First-principles data

Within r²SCAN, RbNbO3 (space group P-1) is found to have a density ρ of 4.30 g cm⁻³, a formation energy ΔE$_{cp}$ relative to the most competing phases of -59 meV per atom and a cohesion energy of 5.87 eV atom⁻¹.

Within r²SCAN, Ag$_{2}$Sr (space group Fd$\bar{3}$m) is found to have a density ρ of 6.90 g cm⁻³, a cohesion energy of 2.70 eV atom⁻¹ and a total DOS at the Fermi energy of 0.606 per eV per atom.

Within r²SCAN+rVV10, AsBaCu (space group P6$_{3}$/mmc) is found to have a density ρ of 6.18 g cm⁻³, a formation energy ΔE$_{cp}$ relative to the most competing phases of -43 meV per atom, a cohesion energy of 4.05 eV atom⁻¹ and a total DOS at the Fermi energy of 0.07 per eV per atom.

Within r²SCAN, KNa2(IO3)3 (space group P3c1) is found to have a density ρ of 4.07 g cm⁻³, a formation energy ΔE$_{cp}$ relative to the most competing phases of 26 meV per atom and a cohesion energy of 3.10 eV atom⁻¹.

FeLaN$_{2}$ (space group P3$_{1}$21) was studied in r²SCAN, where its density ρ equals 6.26 g cm⁻³, its formation energy ΔE$_{cp}$ relative to the most competing phases equals -82 meV per atom and its cohesion energy equals 5.56 eV atom⁻¹.

Within r²SCAN, BeK$_{4}$P$_{2}$ (space group R$\bar{3}$m) is found to have a density ρ of 1.68 g cm⁻³, a formation energy ΔE$_{cp}$ relative to the most competing phases of -64 meV per atom and a cohesion energy of 2.52 eV atom⁻¹.

Within r²SCAN, P$_{2}$Rh$_{2}$Sr (space group I4/mmm) is found to have a density ρ of 6.38 g cm⁻³ and a total DOS at the Fermi energy of 0.60 per eV per atom.

4H-lead iodide (space group P6$_{3}$mc) was studied in rev-vdW-DF2, where its density ρ equals 6.00 g cm⁻³ and its formation energy ΔE$_{cp}$ relative to the most competing phases equals -634 meV per atom. As measured, PbI2 (hexagonal, P-3m1) has a density of 6160 kg/m³ (298 K).

Cs2ZrI6 (space group Fm-3m) was studied in r²SCAN+rVV10, where its density ρ equals 4.76 g cm⁻³, its formation energy ΔE$_{cp}$ relative to the most competing phases equals -83 meV per atom and its cohesion energy equals 3.28 eV atom⁻¹.

Rh$_{3}$Ti$_{4}$ (space group R$\bar{3}$) was studied in r²SCAN, where its density ρ equals 8.01 g cm⁻³, its formation energy ΔE$_{cp}$ relative to the most competing phases equals 37 meV per atom, its cohesion energy equals 5.72 eV atom⁻¹ and its total DOS at the Fermi energy equals 0.90 per eV per atom.

Ba2Cu2Se (space group R-3m) was studied in r²SCAN, where its density ρ equals 5.43 g cm⁻³, its formation energy ΔE$_{cp}$ relative to the most competing phases equals 93 meV per atom, its cohesion energy equals 3.76 eV atom⁻¹ and its total DOS at the Fermi energy equals 0.35 per eV per atom.

AsKSn (space group P6$_{3}$mc) was studied in r²SCAN+rVV10, where its density ρ equals 4.16 g cm⁻³, its formation energy ΔE$_{cp}$ relative to the most competing phases equals -36 meV per atom and its cohesion energy equals 2.99 eV atom⁻¹.

Within r²SCAN+rVV10, Br$_{4}$ClO$_{3}$Y (space group P$\bar{1}$) is found to have a density ρ of 4.03 g cm⁻³, a formation energy ΔE$_{cp}$ relative to the most competing phases of 215 meV per atom and a cohesion energy of 3.21 eV atom⁻¹.

BMg (space group P6$_{3}$/mmc) was studied in r²SCAN, where its density ρ equals 2.31 g cm⁻³, its cohesion energy equals 4.08 eV atom⁻¹ and its total DOS at the Fermi energy equals 0.228 per eV per atom.

Within r²SCAN, K2S2O7 (space group C2/c) is found to have a density ρ of 2.58 g cm⁻³, a formation energy ΔE$_{cp}$ relative to the most competing phases of -61 meV per atom and a cohesion energy of 4.31 eV atom⁻¹. Experimentally, K2S2O7 (C2/c) has a density of 2.512 g/cm³ (298 K).

Within r²SCAN+rVV10, SrGe2S5 (space group Fd-3m) is found to have a density ρ of 3.31 g cm⁻³, a formation energy ΔE$_{cp}$ relative to the most competing phases of 4 meV per atom and a cohesion energy of 4.13 eV atom⁻¹.

Within r²SCAN, Pb$_{2}$SbTl (space group P4/nmm) is found to have a density ρ of 9.95 g cm⁻³, a formation energy ΔE$_{cp}$ relative to the most competing phases of 74 meV per atom and a total DOS at the Fermi energy of 0.45 per eV per atom.

O$_{6}$Sn$_{2}$Th (space group C2/m) was studied in r²SCAN, where its density ρ equals 7.21 g cm⁻³ and its cohesion energy equals 5.84 eV atom⁻¹.

Within r²SCAN, CdHgNa$_{7}$ (space group F222) is found to have a density ρ of 2.69 g cm⁻³, a formation energy ΔE$_{cp}$ relative to the most competing phases of 10 meV per atom, a cohesion energy of 1.09 eV atom⁻¹ and a total DOS at the Fermi energy of 0.40 per eV per atom.

Within r²SCAN, Si$_{2}$Tc$_{3}$ (space group I4/mmm) is found to have a density ρ of 8.93 g cm⁻³, a cohesion energy of 6.05 eV atom⁻¹ and a total DOS at the Fermi energy of 0.294 per eV per atom.

InLi$_{2}$Tl (space group Fm$\bar{3}$m) was studied in r²SCAN, where its density ρ equals 6.98 g cm⁻³, its formation energy ΔE$_{cp}$ relative to the most competing phases equals 21 meV per atom, its cohesion energy equals 2.20 eV atom⁻¹ and its total DOS at the Fermi energy equals 0.30 per eV per atom.

Within r²SCAN, AlCu$_{2}$Pt$_{2}$ (space group I4/mmm) is found to have a density ρ of 13.56 g cm⁻³, a cohesion energy of 5.12 eV atom⁻¹ and a total DOS at the Fermi energy of 0.21 per eV per atom.

Within r²SCAN, Ac$_{3}$Cu$_{2}$Ge$_{4}$ (space group C2/m) is found to have a density ρ of 8.31 g cm⁻³, a formation energy ΔE$_{cp}$ relative to the most competing phases of -23 meV per atom, a cohesion energy of 4.51 eV atom⁻¹ and a total DOS at the Fermi energy of 0.42 per eV per atom.

barium magnesium carbonate (space group R$\bar{3}$) was studied in GGA-PBEsol, where its density ρ equals 3.85 g cm⁻³. In the lab, BaMg(CO3)2 (norsethite, R32) shows a density of 3.838 g/cm³ (298 K, X-ray).